Calculated properties

Q: What does LDA give for Al2AsSb (R3m)?
A: The calculated minimum direct energy gap is 0.505 eV.

Q: What does LDA give for NiSbTe$_4$ (P2/m) (+0.8% [100] uniaxial strain)?
A: The atomic volume is 26 Å³ per atom.

Q: What does rev-vdW-DF2 give for gamma-Mg$_2$GeO$_4$?
A: The calculated minimum direct energy gap is 3.377 eV.
Experimentally, Mg2GeO4 (spinel, Fd-3m) has an optical gap of 5.1 eV (film, spectroscopic ellipsometry).

Q: What does PBEsol give for Mo$_2$N (I4$_1$/amd) (+2% biaxial strain parallel to (001), zero out-of-plane strain)?
A: The density of states within about 0.2 eV of the Fermi energy is 0.723 states/eV per atom, the strain energy per atom is 21.38 meV per atom and the average in-plane stress (tensile positive) is 13.94 GPa.

Q: What does LAK give for CaRhO$_3$ (Cmcm) (remark: doubtful: it includes the strain energy of another functional's geometry)?
A: The E$_{form}$ is -2.0 eV atom⁻¹.

Q: What does PBEsol give for a freestanding sheet of WAsBr (remark: doubtful)?
A: The valence band maximum below the vacuum level is 6.0 eV.

Q: What does LDA give for Pd$_3$GaBiS$_2$ (R$\bar{3}$m) (remark: doubtful: it includes the strain energy of another functional's geometry)?
A: The E$_{form}$ is -0.4 eV atom⁻¹.

Task: estimate the r2SCAN result for Fe$_2$CoNi$_5$ (Pmmm).
Answer: density of states within about 0.2 eV of the Fermi energy 0.397 states/eV per atom, spin polarisation near the Fermi level -35.86 % and highest spin moment of any atom 3.086 Bohr magnetons